DFT results

crystal  system  method  remark  projectile kinetic energy E_k at time 1.3 fs [eV]  projectile kinetic energy E_k at time 24 fs [eV]  projectile kinetic energy E_k at time 44.4 fs [eV]  projectile kinetic energy E_k at time 64.8 fs [eV]  projectile kinetic energy E_k at time 85.7 fs [eV]  projectile kinetic energy E_k at time 108.4 fs [eV]
bare (111) face of Pt  one impact of a neutral 6.8 eV Xe atom, incident axis tilted 45° from the surface normal, two top-layer Pt atoms 1.31 and 1.61 Å off axis, slab T = 0 K, depth from the top host atom (+ below, − above)  r2SCAN molecular dynamics  one trajectory, not a mean  6.87  6.90  6.92  6.79  6.13  4.77